First-principles data

Calculations on Cs3TaO4(100) surface (I-42m, no. 121) (film thickness 15.3 Å) with HSE12s yield an electron affinity of 1.62 eV.

Calculations on a Se-for-Te substitution (Se_Te) in SrTeO3 (P21/c, no. 14) (substituted fraction x = 1/8) with HSE06 hybrid DFT yield a substitution energy of 0.16 eV.

With r2SCAN+rVV10, we obtain for a neutral Ba vacancy defect (Vac_Ba) in BaCaZnTe3 (Cmcm, no. 63) (36-atom simulation cell, with respect to the elemental phases) (remark: doubtful: it includes the strain energy of another functional's geometry) a formation energy of 6.30 eV.

With MS-PBEl, we obtain for Fe6AlSi5 (Immm, no. 71) a density of states within about 0.4 eV of the Fermi level of 0.193 states/eV per atom.

With MACE-MPA-0 (machine-learned potential), we obtain for LiZrCuAu3 (R3m) a volume of 17.8 Å³/atom.

With HSE06+D3(BJ), we obtain for In18Ga6SbSe23 (P31m) a theoretical widest gap near the Fermi level of 0.484 eV, a theoretical gap between filled and empty levels of 0.034 eV and a largest spin moment on one atom of 0.227 μB.

With DFT (PBEsol), we obtain for Ti4InSiC2 (P-6m2, no. 187) a density of states within about 0.2 eV of the Fermi level of 0.382 states/eV per atom, a shear modulus (Hill average) of 114.7 GPa, a Young's modulus (Hill average) of 276.3 GPa, an elastic constant C11 of 309.2 GPa, an elastic constant C12 of 78.71 GPa and an elastic constant C13 of 82.85 GPa.

With r2SCAN+D4, we obtain for an In-for-Zn substitution (In_Zn) in ZnN6 (P1, no. 1) (substituted fraction x = 1/4) a net spin moment of the cell of 1 μB and a largest spin moment on one atom of 0.201 μB.